Q: What does r²SCAN give for Sc4PAsBi2 (P2/m, No. 10) (biaxially strained by -3% in the (010) plane)?
A: The density of states within about 0.2 eV of the Fermi energy is 0.200 states/eV per atom, the energy difference ΔE with respect to the unstrained lattice is 21.79 meV per atom and the half-trace of the in-plane stress tensor (compression negative) is -5.137 GPa.

Q: What does GGA-PBEsol give for MgY2 (I4/mmm, No. 139) (biaxially strained by +1.5% in the (100) plane)?
A: The density of states within about 0.2 eV of the Fermi energy is 1.510 states/eV per atom, the avg. Fermi velocity v_F is 1.949 10⁵ m/s, the energy difference ΔE with respect to the unstrained lattice is 2.777 meV per atom and the half-trace of the in-plane stress tensor (compression negative) is 0.924 GPa.

Task: estimate the r2SCAN+SOC result for SrMg2Zn6 (Immm, No. 71).
Answer: density of states within about 0.2 eV of the Fermi energy 0.371 states/eV per atom

Task: estimate the OFR2 result for Ca2HfNb3Ir4 (C222, No. 21).
Answer: density of states within about 0.2 eV of the Fermi energy 0.391 states/eV per atom

Task: estimate the MS-B86bl result for SrCuSe2 (P4/mmm, No. 123).
Answer: density of states within about 0.2 eV of the Fermi energy 0.285 states/eV per atom and avg. Fermi velocity v_F 7.457 10⁵ m/s

Task: estimate the LDA (VWN) result for PtCu4Ni2 (P-1).
Answer: density of states within about 0.2 eV of the Fermi energy 0.731 states/eV per atom

Task: estimate the r²SCAN result for Ta7Mo (R-3m) (+1.2% uniaxial strain along [1-100]).
Answer: density of states within about 0.2 eV of the Fermi energy 1.112 states/eV per atom, energy difference ΔE with respect to the unstrained lattice 1.354 meV per atom and uniaxial stress σ (positive in tension) 2.017 GPa

Task: estimate the HSE03 result for Cd2Pd6B (Fm-3m, No. 225).
Answer: density of states within about 0.2 eV of the Fermi energy 0.205 states/eV per atom

Q: What does rSCAN give for AlB2-type NbB2 (P6/mmm) (+1.2% biaxial strain in the (10-10) plane)?
A: The density of states within about 0.2 eV of the Fermi energy is 0.353 states/eV per atom and the avg. Fermi velocity v_F is 8.173 10⁵ m/s.

Task: estimate the r²SCAN result for Rh2FeSe6 (C2/m, No. 12) (remark: doubtful: the average over energy may be far from the value at the Fermi level itself, and can even change the other way).
Answer: density of states within about 0.2 eV of the Fermi energy 0.251 states/eV per atom

Task: estimate the r²SCAN result for TaMnNi2 (I4/mmm, No. 139).
Answer: density of states within about 0.2 eV of the Fermi energy 0.634 states/eV per atom, avg. Fermi velocity v_F 4.123 10⁵ m/s, degree of spin polarisation around E_F -55.09 % and largest local magnetic moment (spin contribution) 3.074 μ_B

Q: What does TPSS give for CuMo7 (P4/mmm)?
A: The density of states within about 0.2 eV of the Fermi energy is 0.868 states/eV per atom.

Q: What does r²SCAN give for Ni2Cu2In5Bi (P3m1)?
A: The density of states within about 0.2 eV of the Fermi energy is 0.361 states/eV per atom.

Q: What does GGA-PBEsol give for BaSc4Ga5 (P4/mmm, No. 123) (remark: doubtful)?
A: The density of states within about 0.2 eV of the Fermi energy is 0.541 states/eV per atom.

Q: What does vdW-DF-cx give for Ir2VAl (Fm-3m, No. 225) (lattice parameters set to Mn2VAl values)?
A: The density of states within about 0.2 eV of the Fermi energy is 1.142 states/eV per atom, the avg. Fermi velocity v_F is 2.194 10⁵ m/s, the degree of spin polarisation around E_F is 38.41 % and the largest local magnetic moment (spin contribution) is 1.014 μ_B.

Task: estimate the GGA-PBEsol result for Ta5Ru (Cmmm, No. 65).
Answer: density of states within about 0.2 eV of the Fermi energy 0.751 states/eV per atom

Task: estimate the GGA-PBEsol result for Re6CoNi (P-6m2, No. 187) (lattice parameters set to Cu6CoNi values).
Answer: density of states within about 0.2 eV of the Fermi energy 0.681 states/eV per atom

Q: What does LAK give for Mg4Bi2N (I4/mmm, No. 139)?
A: The density of states within about 0.2 eV of the Fermi energy is 0.352 states/eV per atom.

Task: estimate the r²SCAN result for ScZnAlSn (Pmmm, No. 47).
Answer: density of states within about 0.2 eV of the Fermi energy 0.394 states/eV per atom, avg. Fermi velocity v_F 6.644 10⁵ m/s, Voigt–Reuss–Hill shear modulus 45.58 GPa, VRH Young's modulus 114.9 GPa, polycrystalline Poisson's ratio ν (Hill average) 0.261 and longitudinal sound velocity v_l (polycrystalline) 4.966 km/s

Task: estimate the MGGAC result for YGa2 (P6/mmm, No. 191).
Answer: density of states within about 0.2 eV of the Fermi energy 0.351 states/eV per atom and avg. Fermi velocity v_F 6.849 10⁵ m/s

Task: estimate the GGA-PBEsol result for Fe (iron) (Fm-3m, No. 225).
Answer: density of states within about 0.2 eV of the Fermi energy 1.631 states/eV per atom, avg. Fermi velocity v_F 3.772 10⁵ m/s and degree of spin polarisation around E_F -8.82 %

Q: What does GGA-PBEsol give for FeSi (iron monosilicide) (P63/mmc, No. 194) (initialized in the wurtzite phase)?
A: The density of states within about 0.2 eV of the Fermi energy is 1.112 states/eV per atom, the avg. Fermi velocity v_F is 2.718 10⁵ m/s, the degree of spin polarisation around E_F is -51.13 %, the largest local magnetic moment (spin contribution) is 1.387 μ_B and the structural energy difference relative to the P213 form is 860.4 meV per atom.

Task: estimate the r2SCAN+rVV10 result for Ge2S3Te (P3m1, No. 156).
Answer: density of states within about 0.2 eV of the Fermi energy 0.350 states/eV per atom

Q: What does BLYP give for W2V2CN3 (Cmmm, No. 65)?
A: The density of states within about 0.2 eV of the Fermi energy is 0.755 states/eV per atom.

Task: estimate the rev-vdW-DF2 result for Ir7Sn (Fm-3m, No. 225) (remark: doubtful).
Answer: density of states within about 0.2 eV of the Fermi energy 0.821 states/eV per atom and elastic tensor component C44 202.0 GPa

Task: estimate the LDA result for AgRu (P4/mmm, No. 123).
Answer: density of states within about 0.2 eV of the Fermi energy 1.386 states/eV per atom, avg. Fermi velocity v_F 3.726 10⁵ m/s and largest local magnetic moment (spin contribution) 0.000 μ_B

Q: What does r2SCAN+rVV10 give for Hg4SnS3Te2 (R3m)?
A: The density of states within about 0.2 eV of the Fermi energy is 0.306 states/eV per atom.

Task: estimate the BEEF-vdW result for BC2V6 (R-3, No. 148).
Answer: density of states within about 0.2 eV of the Fermi energy 0.824 states/eV per atom

Q: What does LAK give for TiNi2Ga (P4/mmm) (+0.8% biaxial strain in the (001) plane)?
A: The density of states within about 0.2 eV of the Fermi energy is 0.736 states/eV per atom and the avg. Fermi velocity v_F is 2.730 10⁵ m/s.

Task: estimate the OFR2 result for Mg2Zr2Pt3 (R-3m, No. 166).
Answer: density of states within about 0.2 eV of the Fermi energy 0.501 states/eV per atom

Task: estimate the GGA-PBEsol result for NiAs-type PtSn (biaxially strained by +2.25% in the (11-20) plane).
Answer: density of states within about 0.2 eV of the Fermi energy 0.394 states/eV per atom, avg. Fermi velocity v_F 9.047 10⁵ m/s, energy difference ΔE with respect to the unstrained lattice 11.43 meV per atom and half-trace of the in-plane stress tensor (compression negative) 4.083 GPa

Task: estimate the MVS result for Ta2VWN4 (P3m1, No. 156) (-3.6% biaxial (0001) strain at constant perpendicular cell length).
Answer: density of states within about 0.2 eV of the Fermi energy 0.210 states/eV per atom